DD-RSH-CAM predicts that the Sr_Si defect in zinc blende GeSi (space group F-43m) has a distance from the Sr atom to its nearest neighbour, Ge (charge +1) of 2.81 Å, a displacement of the Sr atom from the lattice site (charge +1) of 1.25 Å, a distance from the Sr atom to its nearest neighbour, Ge (charge 0) of 2.80 Å, a displacement of the Sr atom from the lattice site (charge 0) of 1.25 Å, a distance from the Sr atom to its nearest neighbour, Ge (charge -1) of 2.81 Å and a displacement of the Sr atom from the lattice site (charge -1) of 1.24 Å.
PBEsol ΔSCF on r²SCAN+rVV10 geometries gives a surface O atom (bonded to 2 Hf, and to Hf of the adsorbate; 0.1 Å below the adsorbate-free surface's top heavy atom; O-Hf 2.05 to 2.15 Å, O-adsorbate Hf 2.03 Å; one of 2 alike) beside the adsorbed product of the step O-H* + O-Hf(NEtMe)3* → (O)2Hf(NEtMe)2* + HNEtMe (earlier: Hf(NEtMe)4 binds at O-H and loses NEtMe as HNEtMe) on hydroxylated monoclinic HfO₂(001) surface (7.6 bridging OH/nm²) (coverage 0.95 per nm²) (remark: its lab check passed, but had no case like this; the product may have lower forms) a core-level O 1s binding energy (from the vacuum level of the adsorbate-free surface, calibrated to one measured line) of 535.16 eV and a core-level O 1s binding-energy shift (relative to the substrate's own line) of -0.25 eV.
ωB97M-V//ωB97X-D3(BJ) gives the gas-phase DEA pathway from Se(CF₃)₂ to the fragment anion CF₃⁻ and its neutral counterpart Se(CF₃) (remark: not checked against measurements) a thermochemical threshold energy at 0 K of 0.88 eV.
DFT-PBEsol predicts that the Σ33 (225)[1-10] symmetric tilt grain boundary in diamond-cubic Si (remark: from thin grains and few k-points, so it can be tenths of an eV off) has a highest occupied level relative to the bulk valence band maximum of -0.08 eV and a lowest empty level relative to the bulk conduction band minimum of 0.07 eV.
harmonic transition-state theory on r²SCAN+rVV10//rev-vdW-DF2 gives the decomposition of surface-bound MoCl₅ to surface-bound MoCl₄ and Cl on Mo(110) with 3.6 coadsorbed C₂H₅ per nm² (1.12 nm² cell) (remark: the same calculation in rev-vdW-DF2 missed its lab check on clean surfaces' barriers; the layer rearranges into a higher form than its reference, and a lower one may exist; it may split as it lands; only an estimate, as no saddle converged; may be too fast, as any rise to the separated fragments isn't counted; further bonds break past the saddle) a log10 of the forward rate constant in s⁻¹ (200 °C) of 10.8, a log10 of the forward rate constant in s⁻¹ (300 °C) of 11.0 and a log10 of the forward rate constant in s⁻¹ (400 °C) of 11.2.
DFT (r2SCAN) gives Cu on Si's site in 4H-SiC (space group P63mc) (in its lowest form at each charge) (remark: not checked against measurements) a relaxation volume (charge -1, Fermi level at the valence band top) of 3.6 Å³, a relaxation volume (charge -1, Fermi level at the conduction band bottom) of 3.2 Å³, a slope of the formation energy with tensile biaxial strain in the (001) plane (charge -1, Fermi level at the valence band top) of 6 meV/% and a slope of the formation energy with tensile strain under uniaxial stress along [100] (charge -1, Fermi level at the valence band top) of 2 meV/%.
rev-vdW-DF2 predicts that CHCN adsorbate on RuAl(100), Al-terminated has a shortest bond from adsorbate C to surface Al of 2.16 Å, a shortest bond from adsorbate N to surface Al of 1.97 Å, a C-H bond length within the adsorbate of 1.09 Å, a C-C bond length within the adsorbate of 1.36 Å and a C-N bond length within the adsorbate of 1.21 Å.
RPBE ΔSCF on r²SCAN+rVV10 geometries gives a C atom (bonded to 3 H and C; C-C 1.51 Å) of gaseous N,N'-diisopropylacetamidine (HiPr-amd) (isolated molecule) a core-level C 1s binding energy (from the vacuum level, calibrated to one measured line) of 290.66 eV and a core-level C 1s binding-energy shift (relative to C bonded to 4 H in gaseous CH4) of -0.18 eV.
ωB97X-D3(BJ) predicts that an intermediate of the gas-phase oxidative addition CoCp(CO) + Si2H6 → Co(SiH3)2Cp(CO) (triplet, with both the old and the new bonds) has an entropy at 298 K and 1 bar relative to the separated reactants of -158.9 J/(mol K), a Co-H distance (additional bond between the two reactants) of 1.90 Å, a Co-H Mayer bond order (additional bond between the two reactants) of 0.18, a total Hirshfeld charge on the first reactant's atoms of -0.07 e and a net spin population on the first reactant's atoms of 1.93.
RPBE//r²SCAN+rVV10 predicts that the reaction O-SiMe3* + H → O-SiMe2* + CH4 (ligand's removal by a hydrogen atom; following O-H* + SiMe3(NMe2) → O-SiMe3* + HNMe2; the grafted Si is bonded to one O of the surface) on α-cristobalite SiO₂(101) surface with a single-silanol density of 4.9 nm⁻² (1.63 nm² cell) (remark: not checked against measurements; a lower path may exist) has an activation barrier (from the adsorbed state) of 0.86 eV, a transition-state energy (relative to the separated reactants) of 0.87 eV and a reverse barrier (from the adsorbed products) of 1.73 eV.
LAK predicts that Al on N's site in a stack of monoclinic HfO2(010) between TiN(001) electrodes with 3.7 more O per nm² (2.4 Å from the electrode's outer plane at interface 1, at a site bonded to 5 Ti, 9.4×10¹³ per cm²) (remark: one site in one model; the defect moves or rebonds away from this site) has a Bader charge of the Al atom of 2.56 e.
scalar-relativistic Hartree-Fock gives an isolated neutral P–Mo atom pair (lowest electronic state found, relative to the separate atoms) (remark: not checked against measurements) an interaction energy (1.1 Å apart) of 73.88 eV, an interaction energy (1.2 Å apart) of 48.07 eV, an interaction energy (1.3 Å apart) of 31.55 eV, an interaction energy (1.4 Å apart) of 20.33 eV, an interaction energy (1.5 Å apart) of 12.99 eV and an interaction energy (1.6 Å apart) of 8.200 eV.